Compound & Symmetry & System & Theory & Remark & Result \\
\hline
full-Heusler MgPd₂Sb & - & Sn_Sb, 1-in-8 replacement & HLE17 & - & electronic DOS in a window of about ±0.4 eV centered on the Fermi energy 0.295 states/eV per atom \\
BaMoF₆ & No. 166 & - & DFT (PBEsol) & - & maximum spin magnetic moment on a single atom 1.226 μB \\
Ti₄Mn₂Rh₄Au₂AlGa₃ & No. 42 & - & PET-OMat-S (machine-learned potential) & - & v_t (polycrystal) 2.465 km/s; Debye temperature (elastic) 338.4 K \\
Pd₅PtB₄ & No. 5 & - & BLYP & doubtful: it includes the strain energy of another functional's geometry & ΔE_mix vs. R3̄c Pt₃B₂ and R3̄c Pd₃B₂ -20.71 meV per atom \\
Ba₂Pt₂Al(112̄0) surface & No. 166 & film thickness 4.4 Å & DFT (PBEsol) & doubtful & electronic DOS in a window of about ±0.2 eV centered on the Fermi energy 0.683 states/eV per atom \\
indium monophosphide & - & (110) film, about 10 Å thick, with antimony in place of the outermost phosphorus & DFT-LDA & - & ionization potential 4.47 eV \\
CsAu₃S₂ & No. 164 & P_S, 1-in-12 replacement & B3LYP & - & calculated energy gap between occupied and unoccupied states 1.724 eV; net spin magnetic moment per cell 1 μB; maximum spin magnetic moment on a single atom 0.266 μB \\
Mg₂CdHgTe₃Se & No. 1 & - & hybrid DFT (HSE06) & - & calculated band-gap energy 1.85 eV \\
LaPdSi & No. 198 & Ba_La, 25% Ba-doped & DFT (r2SCAN) & doubtful: the average over energy may be far from the value at the Fermi level itself, and can even change the other way & electronic DOS in a window of about ±0.4 eV centered on the Fermi energy 0.515 states/eV per atom \\
RaBe2P2 & I4/mmm & (100) surface, 5.6 Å film & DFT (r2SCAN) & - & surface formation energy 0.93 J/m² \\
HoOH & F-43m & (110) surface, 9.2 Å film & hybrid DFT (HSE06) & - & ionization potential 5.22 eV \\
In₅AlSb₆ & No. 156 & Liᵢ (q = 0), 36-atom simulation cell & PBE0 & - & calculated largest energy gap near the Fermi level 0.577 eV; calculated energy gap between occupied and unoccupied states 0.000 eV \\